DFT results

r2SCAN meta-GGA predicts that Na4MoWO8 [F-43m] (-1.2% uniaxial strain along [110]) (remark: doubtful) has a harmonic mean of the directional hole effective masses of 7.351 m₀. WC predicts that LiH2OCl [Cmcm] (ε_biax = +1.5% in the (100) plane) (remark: doubtful) has a harmonic mean of the directional hole effective masses of 1.465 m₀.